compound, symmetry, case, functional, remark, result, experiment
CaCuTe2, P4/mmm, -, MACE-MPA-0 (machine-learned potential), -, elastic stiffness coefficient c44 4.65 GPa; VRH Poisson's ratio 0.364, -
Zr3VCN3, P4/mmm, -, MACE-MPA-0 (machine-learned potential), not the ground state, elastic stiffness coefficient c44 123.5 GPa; VRH Poisson's ratio 0.252; longitudinal acoustic velocity (polycrystalline average) 8.039 km s⁻¹; transverse elastic wave velocity in the polycrystal 4.628 km s⁻¹; Debye temperature from elastic wave velocities 675.0 K, -
SnPb2STe2, P-3m1, -, PET-OMat-S (machine-learned potential), -, elastic stiffness coefficient c44 35.63 GPa; VRH Poisson's ratio 0.285; longitudinal acoustic velocity (polycrystalline average) 3.118 km s⁻¹; transverse elastic wave velocity in the polycrystal 1.709 km s⁻¹; Debye temperature from elastic wave velocities 179.3 K, -
fluorite-type LaH2, Fm-3m, -, hybrid DFT (HSE06), -, elastic stiffness coefficient c44 53.73 GPa; VRH Poisson's ratio 0.260; longitudinal acoustic velocity (polycrystalline average) 4.733 km s⁻¹; transverse elastic wave velocity in the polycrystal 2.697 km s⁻¹; Debye temperature from elastic wave velocities 361.5 K, Debye temperature 243 K
AgIn2AsSe2, I-4m2, -, DFT-PBEsol, -, elastic stiffness coefficient c44 22.55 GPa; VRH Poisson's ratio 0.356; longitudinal acoustic velocity (polycrystalline average) 3.685 km s⁻¹; transverse elastic wave velocity in the polycrystal 1.744 km s⁻¹; Debye temperature from elastic wave velocities 193.1 K, -
AgCl3, R-3m, -, PET-OMat-S (machine-learned potential), -, elastic stiffness coefficient c44 1.56 GPa; VRH Poisson's ratio 0.422, -
Sr2In6Cd, P-3m1, -, MACE-MPA-0 (machine-learned potential), -, elastic stiffness coefficient c44 11.21 GPa; VRH Poisson's ratio 0.331; longitudinal acoustic velocity (polycrystalline average) 2.767 km s⁻¹; transverse elastic wave velocity in the polycrystal 1.392 km s⁻¹; Debye temperature from elastic wave velocities 151.6 K, -
InSbSe2, P4/mmm, -, MACE-MPA-0 (machine-learned potential), doubtful: the cell is unstable against strain in DFT, elastic stiffness coefficient c44 5.60 GPa; VRH Poisson's ratio 0.353; longitudinal acoustic velocity (polycrystalline average) 3.080 km s⁻¹; transverse elastic wave velocity in the polycrystal 1.467 km s⁻¹; Debye temperature from elastic wave velocities 165.1 K, -
YSc4GaN6, P3m1, on the lattice of YSc4InN6, MACE-MPA-0 (machine-learned potential), -, elastic stiffness coefficient c44 78.33 GPa; VRH Poisson's ratio 0.242; longitudinal acoustic velocity (polycrystalline average) 7.612 km s⁻¹; transverse elastic wave velocity in the polycrystal 4.442 km s⁻¹; Debye temperature from elastic wave velocities 635.3 K, -
Cu2CaGeSe4, I-42m, -, PET-OMat-S (machine-learned potential), -, elastic stiffness coefficient c44 21.64 GPa; VRH Poisson's ratio 0.365; longitudinal acoustic velocity (polycrystalline average) 3.751 km s⁻¹; transverse elastic wave velocity in the polycrystal 1.728 km s⁻¹; Debye temperature from elastic wave velocities 199.3 K, -
Sc2SSe2, R3m, -, SevenNet-l3i5+D3(BJ) (machine-learned potential), -, elastic stiffness coefficient c44 13.11 GPa; VRH Poisson's ratio 0.301, -
GaBP2, P3m1, -, DFT-PBEsol, -, elastic stiffness coefficient c44 62.00 GPa; VRH Poisson's ratio 0.232; empirically predicted hardness HV 10.80 GPa; longitudinal acoustic velocity (polycrystalline average) 7.349 km s⁻¹; transverse elastic wave velocity in the polycrystal 4.340 km s⁻¹; Debye temperature from elastic wave velocities 573.3 K, -
AgIn6Sn, P4/mmm, -, PET-MAD-S 1.6 (machine-learned potential), doubtful: it relaxed to a cell whose proportions differ from the given one's by over 8%, elastic stiffness coefficient c44 2.14 GPa; VRH Poisson's ratio 0.456; longitudinal acoustic velocity (polycrystalline average) 2.608 km s⁻¹; transverse elastic wave velocity in the polycrystal 0.739 km s⁻¹; Debye temperature from elastic wave velocities 86.22 K, -
Ba2CoKN, P4/mmm, -, PET-OMat-S (machine-learned potential), -, elastic stiffness coefficient c44 20.99 GPa; VRH Poisson's ratio 0.217; longitudinal acoustic velocity (polycrystalline average) 3.855 km s⁻¹; transverse elastic wave velocity in the polycrystal 2.316 km s⁻¹; Debye temperature from elastic wave velocities 252.2 K, -
Ta4Co7Ag, R-3m, -, EAM (force field), -, elastic stiffness coefficient c44 52.36 GPa; VRH Poisson's ratio 0.355; longitudinal acoustic velocity (polycrystalline average) 4.560 km s⁻¹; transverse elastic wave velocity in the polycrystal 2.162 km s⁻¹; Debye temperature from elastic wave velocities 302.6 K, -
Sc2Ru4GaSn, P4/mmm, -, PET-MAD-S 1.6 (machine-learned potential), -, elastic stiffness coefficient c44 73.02 GPa; VRH Poisson's ratio 0.307; longitudinal acoustic velocity (polycrystalline average) 5.317 km s⁻¹; transverse elastic wave velocity in the polycrystal 2.804 km s⁻¹; Debye temperature from elastic wave velocities 374.6 K, -
FeCo4Zn5, P4/mmm, -, SevenNet-l3i5 (machine-learned potential), doubtful: it relaxed to a cell whose proportions differ from the given one's by over 8%, elastic stiffness coefficient c44 88.50 GPa; VRH Poisson's ratio 0.339; longitudinal acoustic velocity (polycrystalline average) 5.069 km s⁻¹; transverse elastic wave velocity in the polycrystal 2.502 km s⁻¹; Debye temperature from elastic wave velocities 361.9 K, -
Hf3V3GeSi2, P-62m, -, PET-OMat-S (machine-learned potential), -, elastic stiffness coefficient c44 109.8 GPa; VRH Poisson's ratio 0.292; longitudinal acoustic velocity (polycrystalline average) 5.370 km s⁻¹; transverse elastic wave velocity in the polycrystal 2.911 km s⁻¹; Debye temperature from elastic wave velocities 381.2 K, -
Zr2Ru3Ni, R-3m, -, SevenNet-l3i5 (machine-learned potential), -, elastic stiffness coefficient c44 27.72 GPa; VRH Poisson's ratio 0.427; longitudinal acoustic velocity (polycrystalline average) 4.922 km s⁻¹; transverse elastic wave velocity in the polycrystal 1.755 km s⁻¹; Debye temperature from elastic wave velocities 235.5 K, -
W5MoN6, P3m1, -, MACE-MPA-0 (machine-learned potential), -, elastic stiffness coefficient c44 46.57 GPa; VRH Poisson's ratio 0.364; longitudinal acoustic velocity (polycrystalline average) 4.546 km s⁻¹; transverse elastic wave velocity in the polycrystal 2.101 km s⁻¹; Debye temperature from elastic wave velocities 309.1 K, -
Al3PAs2, P-3m1, -, PET-OMAD-S (machine-learned potential), -, elastic stiffness coefficient c44 60.77 GPa; VRH Poisson's ratio 0.314; longitudinal acoustic velocity (polycrystalline average) 5.942 km s⁻¹; transverse elastic wave velocity in the polycrystal 3.093 km s⁻¹; Debye temperature from elastic wave velocities 398.4 K, -
Fe3GaSn2, P6/mmm, -, MACE-MPA-0 (machine-learned potential), not the ground state, elastic stiffness coefficient c44 49.91 GPa; VRH Poisson's ratio 0.277; longitudinal acoustic velocity (polycrystalline average) 4.841 km s⁻¹; transverse elastic wave velocity in the polycrystal 2.691 km s⁻¹; Debye temperature from elastic wave velocities 346.9 K, -
HfTi2Zn3, P4/mmm, -, SOGGA11, -, elastic stiffness coefficient c44 81.90 GPa; VRH Poisson's ratio 0.325, -
Y2AuMg, Fm-3m, -, DFT (r2SCAN), -, elastic stiffness coefficient c44 37.53 GPa; VRH Poisson's ratio 0.309; longitudinal acoustic velocity (polycrystalline average) 3.946 km s⁻¹; transverse elastic wave velocity in the polycrystal 2.073 km s⁻¹; Debye temperature from elastic wave velocities 237.0 K, -
IrMn2Al3, P4/mmm, -, SevenNet-0 (machine-learned potential), -, elastic stiffness coefficient c44 74.88 GPa; VRH Poisson's ratio 0.360, -
IrZn2Ge, P63/mmc, -, MACE-MPA-0 (machine-learned potential), -, elastic stiffness coefficient c44 39.12 GPa; VRH Poisson's ratio 0.375; longitudinal acoustic velocity (polycrystalline average) 4.279 km s⁻¹; transverse elastic wave velocity in the polycrystal 1.915 km s⁻¹; Debye temperature from elastic wave velocities 256.3 K, -
Mg2HgCdTe4, P3m1, -, MACE-MPA-0 (machine-learned potential), -, elastic stiffness coefficient c44 10.69 GPa; VRH Poisson's ratio 0.334; longitudinal acoustic velocity (polycrystalline average) 3.160 km s⁻¹; transverse elastic wave velocity in the polycrystal 1.579 km s⁻¹; Debye temperature from elastic wave velocities 159.9 K, -
SrLuFe2O5, P4/mmm, -, PET-OMat-S (machine-learned potential), -, elastic stiffness coefficient c44 48.13 GPa; VRH Poisson's ratio 0.287; longitudinal acoustic velocity (polycrystalline average) 5.460 km s⁻¹; transverse elastic wave velocity in the polycrystal 2.982 km s⁻¹; Debye temperature from elastic wave velocities 425.6 K, -
La2In2Ge2O, I4/mmm, -, SevenNet-0 (machine-learned potential), -, elastic stiffness coefficient c44 20.93 GPa; VRH Poisson's ratio 0.297; longitudinal acoustic velocity (polycrystalline average) 3.614 km s⁻¹; transverse elastic wave velocity in the polycrystal 1.940 km s⁻¹; Debye temperature from elastic wave velocities 222.4 K, -
TaPdNi2, P4/mmm, -, DFT (r2SCAN), -, elastic stiffness coefficient c44 126.6 GPa, -
NiCu6Zn, P4/mmm, -, SevenNet-0 (machine-learned potential), -, elastic stiffness coefficient c44 50.00 GPa; VRH Poisson's ratio 0.384; longitudinal acoustic velocity (polycrystalline average) 4.573 km s⁻¹; transverse elastic wave velocity in the polycrystal 1.981 km s⁻¹; Debye temperature from elastic wave velocities 291.7 K, -
Ga5Al2As3Sb4, R3m, -, SevenNet-0 (machine-learned potential), -, elastic stiffness coefficient c44 17.42 GPa; VRH Poisson's ratio 0.319; empirically predicted hardness HV 2.917 GPa; longitudinal acoustic velocity (polycrystalline average) 3.871 km s⁻¹; transverse elastic wave velocity in the polycrystal 1.996 km s⁻¹; Debye temperature from elastic wave velocities 221.1 K, -